First-principles data

At the r2SCAN+D3(BJ) level, substitutional Se on the B site in CuBS2 (I-42d) (1 in 10) shows a net magnetic moment of the simulation cell (spin only) of 1 μ_B and a largest local magnetic moment (spin contribution) of 0.188 μ_B.
According to DFT-r2SCAN, a neutral F vacancy defect in CrVP2O8F2 (P-1) (28-atom cell) has a net magnetic moment of the simulation cell (spin only) of 7 μ_B and a largest local magnetic moment (spin contribution) of 2.486 μ_B.
According to r2SCAN+rVV10, a neutral O vacancy defect (site 2 of 4) in CaMnGe2O7 (C2) (33-atom cell) has a net magnetic moment of the simulation cell (spin only) of 11 μ_B and a largest local magnetic moment (spin contribution) of 3.309 μ_B.
At the DFT-r2SCAN level, substitutional Hf on the vanadium site in VSe (Cmcm) (1 in 16) shows a net magnetic moment of the simulation cell (spin only) of 1 μ_B and a largest local magnetic moment (spin contribution) of 2.540 μ_B.